Simulation summary

orthorhombic Ba$_{5}$In$_{2}$Ga (space group Pbam) by DFT (r2SCAN) -> avg. Bader charge (Ba) 0.98 e, avg. Bader charge (In) -1.60 e, avg. Bader charge (Ga) -1.70 e